{"compound": "tetragonal CuSrPF", "space_group": "P4/nmm", "method": "PBEsol", "softest optical mode frequency at q = 0 (negative if unstable) [cm⁻¹]": 89.95}
{"compound": "rhombohedral SnSc2Sb", "space_group": "R-3m", "method": "MACE-MPA-0 (machine-learned potential)", "softest optical mode frequency at q = 0 (negative if unstable) [cm⁻¹]": 101.6}
{"compound": "monoclinic Ag2La2O5", "space_group": "C2/m", "method": "PBEsol", "softest optical mode frequency at q = 0 (negative if unstable) [cm⁻¹]": 68.75}
{"compound": "orthorhombic Zn6Pd3Ta2Zr", "space_group": "Imm2", "method": "r2SCAN", "softest optical mode frequency at q = 0 (negative if unstable) [cm⁻¹]": 35.98}
{"compound": "MnCo", "space_group": "Pm-3m", "system": "+2.4% biaxial strain in the (110) plane", "method": "HSE06", "remark": "doubtful", "softest optical mode frequency at q = 0 (negative if unstable) [cm⁻¹]": 213.4}
{"compound": "orthorhombic Pb2PtCaO6", "space_group": "Cmmm", "system": "+4.5% uniaxial strain along [100], other dimensions held", "method": "r2SCAN", "softest optical mode frequency at q = 0 (negative if unstable) [cm⁻¹]": 44.53}
{"compound": "Zn3In2O6", "space_group": "R3m", "system": "+1.5% biaxial strain in the (0001) plane", "method": "HSE06", "softest optical mode frequency at q = 0 (negative if unstable) [cm⁻¹]": 57.51}
{"compound": "tetragonal Li4Au", "space_group": "I4/mmm", "method": "PBEsol", "softest optical mode frequency at q = 0 (negative if unstable) [cm⁻¹]": 144.2}
{"compound": "tetragonal CuMoHf", "space_group": "P4/nmm", "method": "r2SCAN", "softest optical mode frequency at q = 0 (negative if unstable) [cm⁻¹]": 73.87}
{"compound": "hexagonal Ir3Pd3GeSi2", "space_group": "P-6", "method": "SevenNet-0 (machine-learned potential)", "softest optical mode frequency at q = 0 (negative if unstable) [cm⁻¹]": 54.79}
{"compound": "VMoSi2", "space_group": "Pmm2", "method": "PBEsol", "softest optical mode frequency at q = 0 (negative if unstable) [cm⁻¹]": 163.1, "λ": 0.440, "electron MFP at room temperature [nm]": 4.987}
{"compound": "gamma-CsPbI3", "space_group": "Pnma", "system": "+1% biaxial strain in the (001) plane", "method": "MACE-MPA-0 (machine-learned potential)", "softest optical mode frequency at q = 0 (negative if unstable) [cm⁻¹]": 14.79}